CePdAl (P-62m): calculated and measured properties

Band gap: calculated: r²SCAN 0.00 eV | experiment: 0 eV (a metal, no gap)